1. TiF$_{4}$ over Ru(0001) partly covered by a (2×2) O adlayer of one-quarter monolayer in hcp threefold hollows, coverage 0.99 per nm², intact: vdW-DF2 (remark: a bond of the surface opens) d$_{min}$(Ti_ads-O_surf) 1.87 Å